Within GGA-PBEsol, Ag5Pt4Ni in Pmmm is found to have a volume of 15.3 Å³ per atom.
Cd5Mg2STe6 in Cm was studied in LDA (remark: doubtful: it includes the strain energy of another functional's geometry), where its energy of formation equals -0.52 eV per atom.
Within r²SCAN, Al2Mn6O in P-3m1 is found to have a volume of 13.6 Å³ per atom.
Within SevenNet-0 (machine-learned potential), NaRb4H5 in R-3m is found to have an elastic constant C44 of 8.28 GPa, a Poisson's ratio (Hill average) of 0.390, a longitudinal speed of sound in a polycrystal of 2.777 km/s, a transverse speed of sound in a polycrystal of 1.179 km/s and an elastic Debye temperature of 135.6 K.
titanium monoxide (TiO) in P-62m was studied in HSE, where its calculated band gap equals 0.00 eV.
Within GGA-PBEsol, Cr4SiN3 in P63/mmc (lattice fixed to that of Cr4AlN3) is found to have a density of states within about 0.4 eV of the Fermi level of 0.947 states/eV per atom, a spin polarisation near the Fermi level of 21.54 % and a largest spin moment on one atom of 2.134 μB.
Within r²SCAN, MnFe3Co3Pt in Pmm2 (+1.6% biaxial strain in the (010) plane) is found to have a density of states within about 0.2 eV of the Fermi level of 0.578 states/eV per atom, a spin polarisation near the Fermi level of -53.65 %, a largest spin moment on one atom of 3.462 μB, an energy relative to the unstrained cell of 7.361 meV/atom and a mean in-plane stress, positive in tension of 5.521 GPa.
NbHf3N in Pm-3m was studied in RPA@r²SCAN, where its energy of formation equals -0.70 eV per atom.
Within PBEsol+DMFT, PbSn3Rh2 in Fmm2 is found to have a largest lasting moment of a d shell in the paramagnet of 0.056 μB, a largest instantaneous moment of a d shell of 1.156 μB and a mass enhancement of the quasiparticles of 1.066.
SnCoTiLi in F-43m was studied in HSE, where its lowest optical phonon at the zone centre (negative if imaginary) equals 212.2 cm⁻¹.
Within GGA-PBEsol, GaZnLa in Ima2 is found to have an energy of formation of -0.54 eV per atom.
Within DD-RSH-CAM, CrBiBr6 in C2 is found to have a net moment of 0.38 μB per atom.